iron silicide Fe5Si7 (I4mm, No. 107), ε_biax = -1% in the (001) plane by r2SCAN => density of states within about 0.4 eV of the Fermi level 0.501 states/eV per atom, spin polarisation near the Fermi level -58.95 %, largest spin moment on one atom 1.431 μB